Calculated properties

Ru thermal ALD on Ru(0001) with Ru(DMBD)(CO)3 as precursor, O2 as first co-reactant and CH3OH as second co-reactant, doses: 10 Pa for 2 s then 100 Pa for 10 s then 100 Pa for 10 s, with 5 s purges, dmbd: 2,3-dimethylbutadiene by a mean-field microkinetic model on optB88-vdW//rev-vdW-DF2 (worse than guessing on published processes) (remark: this model missed its lab check; the model has no sink for the precursor's carbon, so any that stays limits growth; self-limited growth) => net areal density of Ru atoms added per cycle at 200 °C 0.58 atoms/nm², net areal density of Ru atoms added per cycle at 300 °C 2.7 atoms/nm², net areal density of Ru atoms added per cycle at 400 °C 2.1 atoms/nm²